DFT results

[r²SCAN] orthorhombic PtNiAl2 (space group Pmmm), (110) slab, d_slab = 6.4 Å (remark: doubtful: it includes the strain energy of another functional's geometry): specific surface energy = 1.45 J m-2
[PBE+D3(BJ)] monoclinic MgZn2O3 (space group C2/m), (100) slab, d_slab = 8.9 Å: IP = 4.62 eV
[r²SCAN+rVV10] portlandite CaH2O2, P atom occupying an O lattice site (PO), 1 in every 12 substituted: computed widest DOS gap near the Fermi level EF = 2.759 eV, computed energy gap between occupied and unoccupied states = 0.000 eV
[GGA-PBEsol] orthorhombic SiGeO4 (space group C2221): bulk modulus B0 = 17 GPa
[HSE06@PBE] Cd2PCl, (11-20)-oriented film, thickness t ≈ 9 Å (ordered-cell indices), Sb substitution at the outermost P sites: computed direct gap Eg,dir = 1.461 eV
[PBE+D3(BJ)] calcium oxide (CaO): ΔEf = -3.25 eV per atom [experiment: formation enthalpy -634.9 kJ/mol (cubic, 298 K)]
[HSEsol] monoclinic CaMgC2N4 (space group C2/m), Na atom occupying a Ca lattice site (NaCa), 1 in every 4 substituted: computed widest DOS gap near the Fermi level EF = 4.759 eV, computed energy gap between occupied and unoccupied states = 0.000 eV
[WC] SiC7 (space group P-43m): bulk modulus B0 = 338 GPa
[r²SCAN] rhombohedral Si9C (space group R3m), (11-20) slab, d_slab = 5.5 Å (remark: doubtful: it includes the strain energy of another functional's geometry): specific surface energy = 1.26 J m-2
[r²SCAN] monoclinic TiNbCu2 (space group P2/m), (100) slab, d_slab = 14.4 Å: workfunction = 3.79 eV
[PBE+D4] Ga2Se3 (space group P6122), (0001) surface, 16.0 Å film (remark: doubtful: it includes the strain energy of another functional's geometry): specific surface energy = 0.25 J m-2
[LDA] hexagonal NbWO4 (space group P-6m2), neutral Nb monovacancy (VNb), 24-atom host supercell (remark: doubtful): DOS within ~0.4 eV of EF = 0.174 states/eV per atom
[HSE06@PBE] orthorhombic Mg2Cd4ZnHgTe8 (space group Imm2): computed widest DOS gap near the Fermi level EF = 1.349 eV, computed energy gap between occupied and unoccupied states = 1.349 eV
[PBEsol+D3] triclinic Al8C3Si3 (space group P-1), neutral Al monovacancy (VAl) (site 1 of 4), 28-atom host supercell: DOS within ~0.4 eV of EF = 0.216 states/eV per atom
[MACE-MPA-0 (machine-learned potential)] orthorhombic tantalum pentoxide (Ta2O5) (space group Cmmm), Cl atom occupying an O lattice site (ClO) (site 3 of 3), 1 in every 20 substituted: energy of substitution = 2.74 eV
[GGA-PBE] monoclinic Sc3InN4 (space group C2/m), (010) slab, d_slab = 6.4 Å (remark: doubtful: it includes the strain energy of another functional's geometry): specific surface energy = 2.16 J m-2
[PW91] rhombohedral Ga2CS (space group R3m) (remark: doubtful: it includes the strain energy of another functional's geometry): ΔEf = -0.07 eV per atom
[MACE-MPA-0+D3(BJ) (machine-learned potential)] monoclinic ZrSn2S3Se3 (space group Cm): ΔEf = -0.78 eV per atom
[GGA-PBE] Co2NiAl3 (space group P-3m1), neutral Co-on-Al antisite (next to 6 Co and 2 Ni), 36-atom cell: DOS within ~0.4 eV of EF = 0.605 states/eV per atom, spin polarization near the Fermi level = -6.99 %, maximum atom-resolved spin moment = 1.607 Bohr magnetons
[PET-OMAD-S (machine-learned potential)] rhombohedral WMo3 (space group R-3m), neutral Mo antisite on the W site (MoW), W-rich case, periodic cell with 32 atoms: formation energy = 0.01 eV
[GGA-PBEsol] orthorhombic Ba7Ga4As9 (space group Pmmn), Rb atom occupying a Ba lattice site (RbBa) (10-fold site), 1 in every 14 substituted: lattice constant a = 10.14 Å, lattice constant b = 16.87 Å, lattice constant c = 6.686 Å, ⟨dNN⟩ (dopant site, 10-fold coordination) = 3.292 Å, volumetric strain based on volume per atom = -0.463 %
[GGA-PBEsol] CdZnSSe (space group R3m), neutral Zn vacancy, 28-atom cell (remark: doubtful: the moment doesn't fit the electron count, so bands are partly filled on this k-mesh): total spin moment ms of the cell = 0.576 Bohr magnetons, maximum atom-resolved spin moment = 0.068 Bohr magnetons
[GGA-PBE] monoclinic Lu2LaYB16 (space group Pm) (remark: doubtful: it includes the strain energy of another functional's geometry): ΔEf = -0.57 eV per atom
[GGA-PBEsol] HfZr, (11-20) film, about 8 Å thick, with Mg for the outermost Hf: workfunction = 3.32 eV